Simulation summary

r2SCAN+rVV10 gives the reaction Si-H + H2 → Si-H + H2 of one molecule with one Si-H bond in amorphous silicon nitride with excess silicon and 13 at.% incorporated H (SiN:H, simulated as Si52N56H16) (at one 1.49 Å bond picked as typical, with the attacked Si bonded to 1 H, 1 N and 2 Si, and the leaving H to 1 Si, with the molecule beside it, before it reacts) (remark: the glass is a bond-switching model) a r(Si_attacked–H_leaving) of 1.49 Å, an interatomic distance from the attacked Si center to the attacking H of the reacting molecule of 3.27 Å, an interatomic distance between the reacting molecule's attacking H and the migrating H of 0.75 Å and a d(H_leaving–H_transferred) of 3.49 Å. r2SCAN+rVV10 predicts that the reaction Si-H + H2S → Si-SH + H2 of one molecule with one Si-H bond in hydrogenated amorphous silicon carbide (SiC:H) with 42% H (modelled as Si40C44H60) (at one 1.49 Å bond picked for a low transition state, with the attacked Si bonded to 1 H and 3 C, and the leaving H to 1 Si, with the molecule beside it, before it reacts) (remark: the glass is a bond-switching model) has a r(Si_attacked–H_leaving) of 1.49 Å, a distance of the molecule's sulfur atom from the attacked silicon atom of 3.72 Å, a r(S_mol···H_transferred) of 1.34 Å and a d(H_leaving–H_transferred) of 2.09 Å.